{"formula": "CaInSrTe4Y", "sg": "No. 10", "xc": "r²SCAN", "computed band gap [eV]": 0.9}
{"formula": "GeO16Te4Tl12", "sg": "No. 217", "xc": "HSE06", "computed least direct gap [eV]": 2.68, "computed band gap with spin-orbit coupling [eV]": 2.54, "density [g/cm³]": 7.42, "energy above competing phases [meV/atom]": 117}
{"formula": "B2O8Po2Sr", "sg": "No. 166", "xc": "r2SCAN+rVV10", "remark": "without LO-TO splitting", "highest zone-center phonon [cm⁻¹]": 1373}
{"formula": "Ga4O8Sn", "sg": "No. 12", "xc": "r²SCAN", "volume [Å³ per atom]": 12}